Simulation summary

Q: What does PBEsol give for FeIn2Se4 (iron indium selenide) (space group I-42m)?
A: The density of electronic states g(E) within roughly 0.4 eV on either side of the Fermi level is 0.391 states/eV per atom, the spin polarization near EF is -93.51 % and the max. atomic spin moment ms is 3.183 Bohr magnetons.

Q: What does HSE06 give for Ge on the Ga site (Ge_Ga) (site 1 of 3) in In3Ga3Al2Sb8 (indium gallium aluminum antimonide) (space group Cm) (1-in-9 replacement) (remark: doubtful: it includes the strain energy of another functional's geometry)?
A: The ΔE_sub is 1.33 eV.

Task: estimate the LDA result for SbSeCl (space group R-3m).
Answer: orientationally averaged effective hole mass (harmonic average) 1.333 m_0

Q: What does rMS-RPBEl give for Sr3MnN3 (strontium manganese nitride) (space group Cmcm)?
A: The max. atomic spin moment ms is 1.748 Bohr magnetons.

Task: estimate the r2SCAN result for Ti4SbN2S(11-20) surface (space group P-6m2) (slab thickness = 7.9 Å).
Answer: γ_surf 1.57 J m-2

Task: estimate the HSE06 result for Sn on the Sb site (Sn_Sb) (8-fold site) in Cs6AlSb3 (cesium aluminum antimonide) (space group P2_1/m) (1-in-12 replacement).
Answer: theoretical widest gap in the density of states around EF 0.956 eV, theoretical gap between the highest occupied and lowest unoccupied levels 0.956 eV, net spin magnetic moment per cell 1 Bohr magnetons and max. atomic spin moment ms 0.227 Bohr magnetons

Task: estimate the r2SCAN+rVV10 result for a freestanding sheet of PdTeO3 (space group P2_1/m) (2L).
Answer: cleaving energy 0.78 J m-2

Task: estimate the HSE03 result for a (110) slab of Sc-Ag-Zn compound ScAgZn2 (space group F-43m) (slab thickness = 4.5 Å) (remark: doubtful: it includes the strain energy of another functional's geometry).
Answer: γ_surf 1.03 J m-2